According to DFT-HSE06, tungsten incorporated on the silicon sublattice (W_Si) in 3C-silicon carbide (most favourable atomic arrangement for each defect charge) (remark: not checked against measurements) has a change in defect formation energy at -1.5% volumetric strain under hydrostatic deformation, charge state +2, Fermi level at the VBM of 123 meV, a change in defect formation energy at +1.5% volumetric strain under hydrostatic deformation, charge state +2, Fermi level at the VBM of -118 meV, a formation energy shift for q = +2 at E_F = E_V under -2% in-plane biaxial strain on (001), energetically preferred orientation of 371 meV, a formation energy shift for q = +2 at E_F = E_V under +2% in-plane biaxial strain on (001), energetically preferred orientation of 77 meV, a strain-induced shift in formation energy for the lowest-energy defect orientation, uniaxial stress along [110], -1% strain, q = +2, E_F = E_VBM of 191 meV and a strain-induced shift in formation energy for the lowest-energy defect orientation, uniaxial stress along [110], +1% strain, q = +2, E_F = E_VBM of 21 meV.
According to optB88-vdW//rev-vdW-DF2, the conversion of adsorbed N(CH3)3 and adsorbed oxygen into adsorbed CH3N(CH2)CH3 and adsorbed OH on Ru(0001) (remark: not checked against measurements) has a reaction energy for separately adsorbed reactants and products of 0.46 eV.